r2SCAN+rVV10 run on Cs4Pb3Ge (cesium lead germanide) in P-43n finished: calculated Eg = 1.2 eV